Simulation summary

monoclinic Y2(BF4)F5 (P2_1/m, No. 11) | r2SCAN+rVV10 | cell volume per atom: 12.5 Å^3/atom
orthorhombic Pd3SnO5 (Pmmm, No. 47) | r2SCAN+rVV10 | cell volume per atom: 12.8 Å^3/atom
hexagonal Nb3MnP4 (P-6m2, No. 187) | r2SCAN+rVV10 | cell volume per atom: 15.4 Å^3/atom
Fe4Be21B3 (R-3m) | r²SCAN | cell volume per atom: 7.8 Å^3/atom
Ga3AlO6 (Pna21) | r²SCAN | cell volume per atom: 9.8 Å^3/atom
monoclinic NbSbO5 (P2_1/c, No. 14), treated as non-magnetic | r2SCAN+rVV10 | cell volume per atom: 11.6 Å^3/atom
TiMoMnRu3Ga2 (Cmme) | PBEsol | cell volume per atom: 13.5 Å^3/atom
cubic Ti2FePd (Fm-3m, No. 225) | r²SCAN | cell volume per atom: 14.8 Å^3/atom
AgGaPo2 (P3m1) | r2SCAN+rVV10 | cell volume per atom: 33.9 Å^3/atom
W2RuSi3 (P212121) | r²SCAN | cell volume per atom: 13.9 Å^3/atom
monoclinic YHfSnN3 (P2_1/m, No. 11) | r2SCAN+rVV10 | cell volume per atom: 16.3 Å^3/atom
tetragonal Ca9Sn3O (P4/mmm, No. 123) | r²SCAN | cell volume per atom: 27.8 Å^3/atom